Computed values

Compound & Space group & Functional & Frequency of the lowest Γ-point optical mode (negative values denote imaginary frequencies) [1/cm] \\
\hline
ordered Ta$_{0.5}$Nb$_{0.5}$S$_{4}$ & P422, tetragonal & PET-OMat-S (machine-learned potential) & 117.6 \\